zincblende GaN, +0.8% uniaxial strain parallel to [110]; PET-OMat-S+D3(BJ) (machine-learned potential); E_strain 0.683 meV atom⁻¹; σ (uniaxial, tension positive) 2.297 GPa
Cs2CuBrCl6 (space group I4/mmm), +1.5% shear strain between [001] and [100]; PET-OMAD-S (machine-learned potential); E_strain 0.066 meV atom⁻¹; shearing stress (τ) 0.050 GPa
orthorhombic HgO, -2.4% [010] uniaxial strain, lateral dimensions fixed; rev-vdW-DF2 (remark: doubtful: two programs disagree under rev-vdW-DF2); E_strain 2.152 meV atom⁻¹
PdPt₅ (space group No. 12), -2.25% [010] uniaxial strain, lateral dimensions fixed; CHGNet 0.3.0 (machine-learned potential); E_strain 7.573 meV atom⁻¹; σ (uniaxial, tension positive) -6.994 GPa
C16H10ZnN4S4 (space group C2), +2% biaxial strain in the (010) plane, other dimensions held; MACE-MPA-0+D3(BJ) (machine-learned potential); E_strain 1.163 meV atom⁻¹; ⟨σ∥⟩ (tension positive) 0.667 GPa
V2GaC (space group P63/mmc), +1% uniaxial strain along [1-100]; PET-MAD-S 1.6 (machine-learned potential); E_strain 0.876 meV atom⁻¹; σ (uniaxial, tension positive) 2.414 GPa
HfTiGe₂O₈ (space group No. 44), -0.75% equibiaxial strain in (001); BEEF-vdW; E_strain 1.431 meV atom⁻¹; ⟨σ∥⟩ (tension positive) -2.472 GPa
NaCl₃ (space group No. 166), -0.5% uniaxial strain parallel to [11̄00]; PBEsol; E_strain -0.056 meV atom⁻¹; σ (uniaxial, tension positive) -0.015 GPa
Hg₃SeTe₂ (space group No. 119), [100]–[001] shear strain: +2.4%; MS2; E_strain 1.138 meV atom⁻¹; shearing stress (τ) 0.475 GPa
zincblende BeS (space group No. 216), (111) plane strained biaxially by +1.5%, remaining dimensions unchanged; SevenNet-0 (machine-learned potential); E_strain 4.752 meV atom⁻¹; ⟨σ∥⟩ (tension positive) 3.379 GPa
AgCdHgBSe₄ (space group No. 82), +3% uniaxial strain parallel to [100]; PET-OMAD-S (machine-learned potential); E_strain 2.470 meV atom⁻¹; σ (uniaxial, tension positive) 1.152 GPa
Cr₃B₄ (space group No. 71), -1.6% uniaxial strain parallel to [001]; PET-MAD-S 1.6 (machine-learned potential); E_strain 3.440 meV atom⁻¹; σ (uniaxial, tension positive) -8.890 GPa
SrNbF6 (space group Fm-3m), -3.6% uniaxial strain along [110]; PET-OMat-S (machine-learned potential); E_strain 1.716 meV atom⁻¹; σ (uniaxial, tension positive) -0.679 GPa
AlBiS (space group No. 36), -3% equibiaxial strain in (001); r2SCAN (remark: doubtful); E_strain 15.39 meV atom⁻¹
C₅H₅ClIN (space group No. 11), -0.75% uniaxial strain parallel to [001]; MACE-MPA-0+D3(BJ) (machine-learned potential) (remark: doubtful: it relaxed to a cell whose proportions differ from the given one's by over 8%); E_strain 0.075 meV atom⁻¹; σ (uniaxial, tension positive) -0.211 GPa
TaW₅Mo (space group No. 42), -3% equibiaxial strain in (001); EAM (force field); E_strain 50.86 meV atom⁻¹; ⟨σ∥⟩ (tension positive) -17.82 GPa
TiSn₃S₈ (space group No. 166), +2% equibiaxial strain in (112̄0); r2SCAN; E_strain 5.262 meV atom⁻¹; ⟨σ∥⟩ (tension positive) 1.909 GPa
Hf2TiPd4P4 (space group Pm), -2.25% uniaxial strain along [001], other dimensions held; PBEsol; E_strain 8.383 meV atom⁻¹; σ (uniaxial, tension positive) -7.703 GPa
akimotoite (MgSiO3) (space group R-3), -4.5% uniaxial strain along [1-100], other dimensions held; PET-OMAD-S (machine-learned potential); E_strain 25.94 meV atom⁻¹; σ (uniaxial, tension positive) -21.64 GPa
Ba₂MgS₂Br₂ (space group No. 139), +3.6% equibiaxial strain in (001); WC; E_strain 19.75 meV atom⁻¹; ⟨σ∥⟩ (tension positive) 2.852 GPa
TaRh₅ (space group No. 65), +0.5% equibiaxial strain in (010); PET-OMat-S (machine-learned potential); E_strain 0.828 meV atom⁻¹; ⟨σ∥⟩ (tension positive) 1.756 GPa
Nb₂Co₃Al (space group No. 123), +1.5% equibiaxial strain in (110); MACE-MPA-0 (machine-learned potential); E_strain 5.484 meV atom⁻¹; ⟨σ∥⟩ (tension positive) 4.190 GPa
orthorhombic Ba₂In₂O₅, +1% uniaxial strain parallel to [010]; PBEsol; E_strain 0.442 meV atom⁻¹; σ (uniaxial, tension positive) 0.936 GPa
AlGa₄NP₄ (space group No. 160), -4.5% equibiaxial strain in (0001); r2SCAN; E_strain 55.71 meV atom⁻¹; ⟨σ∥⟩ (tension positive) -11.64 GPa